low-density amorphous structure of InGaZnO4 at 4.75 grams per cubic centimetre, Zn atom (bonded to 4 O at 1.91 to 2.00 Å), defect-free, melt-quenched sample 1 by r²SCAN with semicore states (remark: such values missed their lab check; a learned potential made the glass) => ⁶⁷Zn quadrupole coupling constant (C_Q) -14.3 MHz
a-In–Ga–Zn–O with cation ratio In:Ga:Zn = 3:1:2, Zn atom (bonded to 4 O; 2.91 Å from the defect) at an O vacancy (charge +2; the missing O was bonded to 2 In, 1 Ga and 1 Zn; nearest metals In at 2.1 Å, In at 2.3 Å, Ga at 2.4 Å, Zn at 2.9 Å and Ga at 3.3 Å) by LAK on r²SCAN geometries (remark: such values missed their lab check; a learned potential made the glass; includes a lasting rearrangement of the glass) => ⁶⁷Zn quadrupole coupling constant (C_Q) -32.2 MHz
a-In–Ga–Zn–O with cation ratio In:Ga:Zn = 1:1:2, Zn atom (bonded to 4 O at 1.92 to 2.02 Å), defect-free, melt-quenched sample 4 by HSE06 on r²SCAN geometries (remark: such values missed their lab check; a learned potential made the glass) => ⁶⁷Zn quadrupole coupling constant (C_Q) 22.9 MHz
amorphous In-Zn-O with In:Zn = 2:1, Zn atom (bonded to 4 O at 1.87 to 2.06 Å), defect-free, melt-quenched sample 1 by HSE06 on r²SCAN geometries (remark: such values missed their lab check; a learned potential made the glass) => ⁶⁷Zn quadrupole coupling constant (C_Q) -28.3 MHz
a-In–Ga–Zn–O with cation ratio In:Ga:Zn = 1:3:6, Zn atom (bonded to 4 O; 3.28 Å from the defect) at an O vacancy (charge 0; the missing O was bonded to 1 Ga and 3 Zn; nearest metals Ga at 1.6 Å, Zn at 1.6 Å, Zn at 1.9 Å, Zn at 2.5 Å and Zn at 3.3 Å) by HSE06 on r²SCAN geometries (remark: such values missed their lab check; a learned potential made the glass) => ⁶⁷Zn quadrupole coupling constant (C_Q) -14.4 MHz
amorphous In-Zn-O with In:Zn = 1:5, Zn atom (bonded to 4 O; 3.84 Å from the defect) at interstitial H (charge +1; as a hydroxyl; nearest metals Zn at 2.4 Å, Zn at 2.5 Å, Zn at 2.5 Å, Zn at 2.6 Å and Zn at 2.7 Å) by DFT (r2SCAN) (remark: such values missed their lab check; a learned potential made the glass; includes a lasting rearrangement of the glass) => ⁶⁷Zn quadrupole coupling constant (C_Q) -15.7 MHz, EFG asymmetry parameter η 0.73
a-In–Ga–Zn–O with cation ratio In:Ga:Zn = 5:1:3, Zn atom (bonded to 4 O; 2.69 Å from the defect) at an O vacancy (charge +2; the missing O was bonded to 3 In and 1 Zn; nearest metals In at 2.3 Å, In at 2.7 Å, Zn at 2.7 Å, In at 2.8 Å and In at 3.4 Å) by HSE06 on r²SCAN geometries (remark: such values missed their lab check; a learned potential made the glass; includes a lasting rearrangement of the glass; the sign means little, as η is near 1) => ⁶⁷Zn quadrupole coupling constant (C_Q) -23.9 MHz
amorphous In-Zn-O with In:Zn = 1:1, Zn atom (bonded to 5 O at 1.95 to 2.20 Å), defect-free, melt-quenched sample 2 by r²SCAN with semicore states (remark: such values missed their lab check; a learned potential made the glass) => ⁶⁷Zn quadrupole coupling constant (C_Q) 11.5 MHz